Calculated properties

1. ordered Sc₀.₁₂₅Al₀.₈₇₅N in Cm, arsenic substituting for nitrogen (AsN), ordered alloy, Wyckoff position 2a, coordinated by 4 Al at an average distance of 1.94 Å: r2SCAN meta-GGA Bader charge of the As atom (defect charge +6) 1.30 e, Bader charge of the As atom (defect charge +2) -1.30 e, Bader charge of the As atom (defect charge 0) -2.28 e
2. B4C in Cm, interstitial As: r2SCAN meta-GGA Bader charge of the As atom (defect charge -1) -0.51 e, Bader charge of the As atom (defect charge -3) -0.11 e
3. α-Si3N4 in P31c, interstitial As: r2SCAN meta-GGA Bader charge of the As atom (defect charge -3) -1.61 e
4. Al₇BN₈ in Cm, arsenic substituting for boron (AsB), chemically ordered alloy: r2SCAN meta-GGA Bader charge of the As atom (defect charge +2) 2.27 e, Bader charge of the As atom (defect charge 0) 1.34 e, Bader charge of the As atom (defect charge -2) 0.21 e